Calculated properties

Mo$_8$Ta (space group I4/mmm, No. 139) by r2SCAN+SOC (remark: doubtful: it includes the strain energy of another functional's geometry) -> ΔH$_f$ -0.06 eV/atom
BrCl$_3$CsH$_2$Rb (space group C2, No. 5) by PET-OMat-S (machine-learned potential) -> mean atomic volume 31.4 Å^3/atom
AuIn$_3$Rh$_2$Y$_3$ (space group P-62m, No. 189) by DFT-HSE06 (remark: doubtful: it includes the strain energy of another functional's geometry) -> ΔH$_f$ -0.88 eV/atom
PdTe2 (space group P-3m1), Si substituting for Pd, 1 in 9 by DFT-r2SCAN -> density of states within about 0.4 eV of the Fermi energy 0.423 states/eV per atom